First-principles data

the (010) CsTlCu$_2$Cl$_4$ surface (I222) (7.9 Å film) was studied in DFT (PBEsol), where its surface formation energy equals 0.1 J m⁻².

Within r2SCAN meta-GGA, Ti substituting for La in LaAlB2O6 (R-3) (1 in 4) is found to have an a-axis length of 4.740 Å, a lattice parameter c of 15.61 Å, an average bond length at the dopant site (6 nearest neighbors) of 2.181 Å and a relative change in volume per atom of -3.986 %.

Within r²SCAN+rVV10, the $\mathrm{O_{Cl}}$ defect in Rb$_2$AgCoCl$_6$ (Fm$\bar{3}$m) (1 in 24) (remark: doubtful: the run may have ended in a false, metastable or unconverged electronic or spin state) is found to have a substitution energy E$_{sub}$ of 1.0 eV.

Within DFT-LDA, Ta$_3$V$_2$Pd (Cmmm) is found to have a density of states within about 0.4 eV of the Fermi energy of 1.020 states/eV per atom.